DFT (r2SCAN) predicts that the oxygen-oxygen pair (O_i–O_i) in A-type La2O3 (ground-state configuration in each charge state) (remark: not checked against measurements) has a relaxation volume (charge state -2, electron reservoir at the VBM) of 22.7 Å³, a trace of the relaxation volume tensor for q = -2, E_F at the CBM of 22.1 Å³, a strain derivative of the defect formation energy, dE_f/dε, for biaxial tension in the (001) plane, q = -2, E_F at the VBM of -298 meV/%, a strain sensitivity of the defect formation energy under [100] uniaxial tensile stress, signed minimum over orientations (q = -2, Fermi level at VBM) of -76 meV/% and a strain coefficient of the formation energy (tension positive) for uniaxial loading along [100] with free lateral relaxation, most positive over orientations, charge -2, Fermi level at E_V of -47 meV/%.
HSEsol predicts that a copper-for-indium substitution (CuIn) in c-In2O3 (ground-state configuration in each charge state) (remark: not checked against measurements) has a relaxation volume (charge state -1, electron reservoir at the VBM) of -3.2 Å³ and a trace of the relaxation volume tensor for q = -1, E_F at the CBM of -8.7 Å³.
DD-r2SCAN predicts that Ni on Al's site in wurtzite AlN (P63mc) (in its lowest form at each charge) (remark: not checked against measurements) has a relaxation volume (charge state -2, electron reservoir at the VBM) of 6.0 Å³, a trace of the relaxation volume tensor for q = -2, E_F at the CBM of -8.1 Å³, a strain derivative of the defect formation energy, dE_f/dε, for biaxial tension in the (001) plane, q = -2, E_F at the VBM of -336 meV/% and a strain derivative of the defect formation energy under uniaxial tension along [100], charge state -2, Fermi level at the VBM of -120 meV/%.
hybrid DFT (HSE06) gives a manganese interstitial defect (Mn_i) in beta-CSi (in the most stable geometry along its diffusion pathway) (remark: not checked against measurements) a relaxation volume (charge state +2, electron reservoir at the VBM) of 12.5 Å³ and a trace of the relaxation volume tensor for q = +2, E_F at the CBM of 11.7 Å³.